Relaxed structures from a DFT study of the gas-phase ligand exchange In(C2H5)2(CH3) + Zn(C2H5)2 → In(C2H5)3 + Zn(C2H5)(CH3)

They can include metastable forms and fragments. Learned potentials proposed many of the starting structures.

A free molecule (5 C, 13 H and 1 In atoms, singlet), relaxed in ωB97X-D3(BJ):
19
pbc="F F F"
In 0.005 -0.088 -0.003
C -0.265 -1.046 1.915
H 0.693 -1.505 2.215
H -0.959 -1.893 1.771
C -0.783 -0.104 3.007
H -0.932 -0.618 3.973
H -1.749 0.35 2.729
H -0.086 0.731 3.19
C 0.878 -1.099 -1.699
H 1.869 -1.482 -1.396
H 0.273 -1.999 -1.908
C 0.995 -0.223 -2.951
H 1.442 -0.762 -3.805
H 0.011 0.149 -3.281
H 1.62 0.667 -2.768
C -0.652 1.954 -0.222
H -1.751 1.983 -0.311
H -0.228 2.432 -1.118
H -0.383 2.554 0.662

The products' complex (9 C, 23 H, 1 In and 1 Zn atoms, singlet), relaxed in ωB97X-D3(BJ):
34
pbc="F F F"
In 0.78 0.321 -0.911
C -0.658 1.78 -0.139
H -1.681 1.371 -0.153
H -0.649 2.575 -0.907
C -0.345 2.4 1.227
H -1.04 3.218 1.486
H 0.677 2.812 1.265
H -0.414 1.666 2.05
C 2.742 1.015 -1.456
H 3.47 0.22 -1.221
H 2.769 1.129 -2.554
C 3.136 2.329 -0.774
H 2.418 3.136 -1
H 4.134 2.685 -1.085
H 3.162 2.227 0.324
C 1.56 -0.612 1.561
H 1.705 -0.869 2.625
H 2.163 -1.333 0.985
H 2.013 0.387 1.448
Zn -0.409 -0.808 1.382
C -0.085 -1.564 -1.588
H 0.603 -2.006 -2.328
H -0.129 -2.304 -0.768
C -1.479 -1.367 -2.193
H -1.454 -0.676 -3.053
H -1.923 -2.312 -2.553
H -2.181 -0.936 -1.461
C -2.308 -1.209 1.576
H -2.61 -0.977 2.613
H -2.877 -0.507 0.942
C -2.695 -2.656 1.234
H -2.444 -2.912 0.191
H -2.173 -3.385 1.877
H -3.777 -2.838 1.357

The reactants' complex (9 C, 23 H, 1 In and 1 Zn atoms, singlet), relaxed in ωB97X-D3(BJ):
34
pbc="F F F"
In 0.711 0.457 0.577
C 1.397 -0.088 2.544
H 2.497 0.008 2.563
H 1.191 -1.162 2.694
C 0.768 0.747 3.664
H 1.129 0.453 4.665
H -0.331 0.649 3.678
H 0.987 1.821 3.541
C 1.351 -0.722 -1.14
H 0.498 -1.2 -1.656
H 1.786 -0.03 -1.88
C 2.374 -1.79 -0.735
H 2.738 -2.375 -1.598
H 3.258 -1.34 -0.253
H 1.953 -2.507 -0.011
C -0.162 2.431 0.306
H -0.89 2.636 1.107
H -0.651 2.606 -0.665
H 0.646 3.176 0.395
Zn -1.636 0.14 -0.961
C -1.781 -0.799 0.79
H -1.383 -0.318 1.703
H -2.874 -0.712 0.941
C -1.383 -2.282 0.761
H -1.845 -2.812 -0.088
H -0.294 -2.412 0.656
H -1.686 -2.815 1.679
C -1.903 0.9 -2.74
H -2.532 1.801 -2.618
H -2.509 0.201 -3.344
C -0.616 1.262 -3.494
H -0.825 1.749 -4.462
H 0.018 1.954 -2.914
H -0.003 0.371 -3.704
